crystal, space group, method, DOS within ~0.2 eV of EF [states/eV per atom], average electron speed at the Fermi level [10⁵ m/s]
CaGa2, R-3m, rev-vdW-DF2, 0.484, 6.892
tungsten phosphide (WP), P-6m2, DFT (PBE), 0.377, 6.877